DFT results

## Cs2SnO2 (P212121)
r2SCAN+rVV10 with independent particles and HSE06's gap, where absorption reaches 1 per μm results
photon energy at α = 1 × 10⁴ cm⁻¹: 2.88 eV

## Mo3Se2S4 (Amm2), gap: HSE06, wavelength: 589, thickness: 500
r2SCAN with independent particles and HSE06's gap, where absorption reaches 1 per μm results
remark: by direct transitions alone, 0.16 eV above the indirect gap
photon energy at α = 1 × 10⁴ cm⁻¹: 2.00 eV

## HgIn2Se2 (P-3m1)
r2SCAN+rVV10 with independent particles and HSE06's gap, where absorption reaches 1 per μm results
photon energy at α = 1 × 10⁴ cm⁻¹: 1.12 eV

## chalcopyrite AsGa2P
r2SCAN with independent particles and r2SCAN's gap, where absorption reaches 1 per μm results
photon energy at α = 1 × 10⁴ cm⁻¹: 1.72 eV

## karrooite (MgTi2O5) (Cmcm)
r2SCAN with independent particles and HSE06's gap, where absorption reaches 1 per μm results
remark: by direct transitions alone, 0.14 eV above the indirect gap
photon energy at α = 1 × 10⁴ cm⁻¹: 4.62 eV

## xenotime-type O4PSc
an independent-particle absorption spectrum (r2SCAN, shifted to HSE06's gap) results
remark: by direct transitions alone, 0.31 eV above the indirect gap
photon energy at α = 1 × 10⁴ cm⁻¹: 7.01 eV

## KNbO2 (P63/mmc), gap: HSE06, wavelength: 589, thickness: 500
r2SCAN with independent particles and HSE06's gap, where absorption reaches 1 per μm results
remark: by direct transitions alone, 0.43 eV above the indirect gap
photon energy at α = 1 × 10⁴ cm⁻¹: 2.27 eV

## BiS2Tl (R3m), gap: HSE06, wavelength: 589, thickness: 500
r2SCAN+rVV10 with independent particles and HSE06's gap, where absorption reaches 1 per μm results
photon energy at α = 1 × 10⁴ cm⁻¹: 1.56 eV

## NaPZn (P4/nmm)
r2SCAN+rVV10 with independent particles and HSE06's gap, where absorption reaches 1 per μm results
photon energy at α = 1 × 10⁴ cm⁻¹: 2.33 eV

## Cs4SeTe3Zr (P21/m)
r2SCAN+rVV10 with independent particles and HSE06's gap, where absorption reaches 1 per μm results
remark: by direct transitions alone, 0.09 eV above the indirect gap
photon energy at α = 1 × 10⁴ cm⁻¹: 3.11 eV

## Ba3I8Ra5Te8 (Cm), gap: HSE06, wavelength: 589, thickness: 500
r2SCAN with independent particles and HSE06's gap, where absorption reaches 1 per μm results
remark: by direct transitions alone, 0.05 eV above the indirect gap
photon energy at α = 1 × 10⁴ cm⁻¹: 1.55 eV

## AlO6SbSn (P312), gap: HSE06, wavelength: 589, thickness: 500
r2SCAN with independent particles and HSE06's gap, where absorption reaches 1 per μm results
photon energy at α = 1 × 10⁴ cm⁻¹: 3.65 eV

## ISbSe (Pnma), gap: HSE06, wavelength: 589, thickness: 100
PBE+D3 with independent particles and HSE06's gap, where absorption reaches 1 per μm results
remark: by direct transitions alone, 0.09 eV above the indirect gap
photon energy at α = 1 × 10⁴ cm⁻¹: 2.02 eV

## Na3NbS4 (I-43m)
an independent-particle absorption spectrum (r2SCAN+D3, shifted to HSE06's gap) results
photon energy at α = 1 × 10⁴ cm⁻¹: 2.66 eV
IPA optical dielectric constant: 5.46
polarization anisotropy of the absorption onset: 0.00 eV
calculated blueshift of the optical absorption onset from the electronic band gap: 0.00 eV

## P2S3Zn (P-1)
r2SCAN+rVV10 with independent particles and HSE06's gap, where absorption reaches 1 per μm results
remark: by direct transitions alone, 0.05 eV above the indirect gap
photon energy at α = 1 × 10⁴ cm⁻¹: 1.59 eV

## Li2Rb2Te4Ti (P42/mcm), gap: HSE06, wavelength: 589, thickness: 500
r2SCAN+rVV10 with independent particles and HSE06's gap, where absorption reaches 1 per μm results
remark: by direct transitions alone, 0.45 eV above the indirect gap
photon energy at α = 1 × 10⁴ cm⁻¹: 2.29 eV

## wurtsalt N2ZnZr
r2SCAN+D4 with independent particles and r2SCAN+D4's gap, where absorption reaches 1 per μm results
remark: by direct transitions alone, 0.63 eV above the indirect gap
photon energy at α = 1 × 10⁴ cm⁻¹: 3.12 eV

## Ba2P2Se6 (P21/c)
r2SCAN with independent particles and HSE06's gap, where absorption reaches 1 per μm results
remark: by direct transitions alone, 0.19 eV above the indirect gap
photon energy at α = 1 × 10⁴ cm⁻¹: 3.36 eV

## Cl3Ge2I (Cm), gap: HSE06, wavelength: 589, thickness: 500
r2SCAN with independent particles and HSE06's gap, where absorption reaches 1 per μm results
photon energy at α = 1 × 10⁴ cm⁻¹: 1.64 eV